Simulation summary

| crystal | case | functional | remark | result |
|---|---|---|---|---|
| bare Si(100), with buckled dimers (p(2×2)) | C atom (in CH3Zn; bonded to 3 H and Zn) of reacted ZnMe2 (split into CH3Zn (on Si) and CH3 (on Si)), coverage 0.85 per nm² | PBEsol ΔSCF on r²SCAN+rVV10 geometries | its lab check passed, but had no case like this; other products may be lower | C 1s core-level binding energy (CLBE, from the surface's pre-adsorption vacuum level, aligned to one measured peak) 288.63 eV |
| amorphous HfO2 with 6.7 OH per nm² | C atom (in C3H7Cl2Si; bonded to 2 H and 2 C) of reacted Si(nPr)Cl3 (split into C3H7Cl2Si (on O) and Cl (on Hf)), coverage 0.84 per nm² | PBEsol ΔSCF on r²SCAN+rVV10 geometries | its lab check passed, but had no case like this; one small patch, and a learned potential made the glass; other products may be lower | C 1s core-level binding energy (CLBE, from the surface's pre-adsorption vacuum level, aligned to one measured peak) 289.57 eV |
| bare α-Al2O3(0001) | C atom (in C9H24HfN3; bonded to 3 H and N; one of 3 alike) of the adsorbed product of the step Hf(NEtMe)4 → Hf(NEtMe)3* + NEtMe*, coverage 0.73 per nm² | r²SCAN ΔSCF on r²SCAN+rVV10 geometries | its lab check passed, but had no case like this; the product may have lower forms | C 1s core-level binding energy (CLBE, from the surface's pre-adsorption vacuum level, aligned to one measured peak) 290.41 eV |
| Ru(0001)-(2×2) with 0.25 ML of O in hcp sites | C atom (bonded to 3 H and Al; one of 2 alike) of intact adsorbed AlMe2(OiPr), adsorbate coverage of 0.99 per nm² | RPBE ΔSCF on r²SCAN+rVV10 geometries | its lab check passed, but had no case like this | C 1s core-level binding energy relative to EF (calibrated against one experimental peak) 282.85 eV |